Calculated properties

TaLaBa2O6 (space group R-3), Ta-site Pt, 1 in every 4 substituted by N12 => total spin magnetic moment of the cell 1 μB, highest spin moment of any atom 0.401 μB
Mn3Cr3O8 (space group C2/m), Cr-site W (site 1 of 2), 1 in every 6 substituted by N12 (remark: not the ground state; doubtful: the moment doesn't fit the electron count, so bands are partly filled on this k-mesh) => total spin magnetic moment of the cell 40.17 μB, highest spin moment of any atom 4.251 μB
PbBiVO5 (space group P-1), neutral Bi vacancy, 32-atom cell by mTASK => total spin magnetic moment of the cell 1 μB, highest spin moment of any atom 0.247 μB
LaNi2O4 (space group C2/c), Y substituting for La, 1 in 4 by r²SCAN => total spin magnetic moment of the cell 4 μB, highest spin moment of any atom 0.521 μB
dimagnesium silicate (space group Cmc21), Si-site Ru, 1 in every 6 substituted by r²SCAN => total spin magnetic moment of the cell 2 μB
ZrCs2Br5I (space group I4mm), Cs-site Ba, 1 in every 8 substituted by r²SCAN => total spin magnetic moment of the cell 1 μB, highest spin moment of any atom 0.292 μB
Ni15FeMn4 (space group P4/mmm), Ni-site Co (site 4 of 6), x_Co = 3.33% by GGA-PBEsol (remark: doubtful: differences from other cells or methods may come from unequal k-meshes, smearings or other settings) => total spin magnetic moment of the cell 46.22 μB
SiO2 (space group P-1), Mg substituting for Si (site 2 of 2), 1 in 12 by r²SCAN => total spin magnetic moment of the cell 2 μB, highest spin moment of any atom 0.451 μB
Zn3Cs2S4 (space group Ibam), Zn-site Ga (site 2 of 2), 1 in every 12 substituted by optPBE-vdW => total spin magnetic moment of the cell 0.999 μB, highest spin moment of any atom 0.267 μB
tetragonal SrTiO3 (space group I4/mcm), As substituting for O (6-fold site), 1 in 24 by GGA-PBEsol => total spin magnetic moment of the cell 1 μB, highest spin moment of any atom 0.353 μB
BaH4O2Br2 (space group C2/c), neutral H monovacancy (site 1 of 2), 36-atom supercell by GGA-PBEsol => total spin magnetic moment of the cell 1 μB, highest spin moment of any atom 0.284 μB
Ba2SiSe4 (space group Ama2), neutral Ba monovacancy (8-fold site), 28-atom supercell by r²SCAN (remark: doubtful: the moment doesn't fit the electron count, so bands are partly filled on this k-mesh) => total spin magnetic moment of the cell 1.498 μB, highest spin moment of any atom 0.361 μB
YScGa2N4 (space group P2/m), neutral Y vacancy, 32-atom cell by r2SCAN+D3(BJ) => total spin magnetic moment of the cell 3 μB, highest spin moment of any atom 0.360 μB
ZnMg3Ge2O8 (space group R-3m), Ge-site Sb, 1 in every 4 substituted by mTASK => total spin magnetic moment of the cell 0.996 μB, highest spin moment of any atom 0.215 μB
InLaSr2Te4 (space group P2/m), neutral antisite La on the Sr sublattice (site 1 of 2), 32-atom supercell by GGA-PBEsol (remark: doubtful) => total spin magnetic moment of the cell 0.301 μB, highest spin moment of any atom 0.025 μB
Al4AsSb3 (space group P3m1), neutral antisite Al on the As sublattice, 72-atom supercell by r²SCAN (remark: doubtful: the moment doesn't fit the electron count, so bands are partly filled on this k-mesh) => total spin magnetic moment of the cell 1.5 μB, highest spin moment of any atom 0.234 μB